- lithium lanthanum sulfide (LiLaS₂) (P2₁/c): r2SCAN meta-GGA E above hull 0.0 meV atom⁻¹, cohesive energy 5.00 eV atom⁻¹, theoretical density 3.97 g/cc
- Sr₈AsP₃Br₄ (R3̄m): r²SCAN+rVV10 electron density-of-states effective mass 1.0 m₀, conduction band effective density of states Nc at 300 K 2.5e+19 cm^-3, splitting between the lowest and second-lowest conduction bands 0.00 eV, effective mass (holes) 3.1 m₀, density-of-states mass md* for holes 4.8 m₀, effective density of states in the valence band at 300 K 2.6e+20 cm^-3
- BaWTeO₅F₂ (P2₁/c): r2SCAN meta-GGA elastic shear modulus 21.8 GPa, modulus of elasticity 56.1 GPa, ν 0.29, theoretical density 6.17 g/cc, bulk modulus (K) 40.5 GPa, universal elastic anisotropy index 2.1
- Ba-Mg-In compound BaMg₄In₂ (P4₂/mnm): r2SCAN meta-GGA spectral width of the hyperbolic regime 0.00 eV, average imaginary part of the interband relative permittivity (800–2500 nm) 50
- cesium tantalum sulfide (CsTa₄S₈) (R3̄m): r²SCAN+rVV10 electric field gradient Vzz at Cs -8.19 ×10²¹ V/m², Cs quadrupolar asymmetry parameter ηQ 0.00, magnitude of e²qQ/h at the Cs site 0.679 MHz, maximum cesium nuclear quadrupole resonance (NQR) frequency 0.146 MHz
- gadolinium carbide (Gd₂C₃) (I4̄3d): r2SCAN meta-GGA atomic volume 14.5 Å^3/atom
- Na2Tb2ZrSe6 (C2/m): r²SCAN+rVV10 formation energy from the elements -1.85 eV atom⁻¹
- La4Au3Zn (Pmm2): r2SCAN meta-GGA calculated band gap 0.00 eV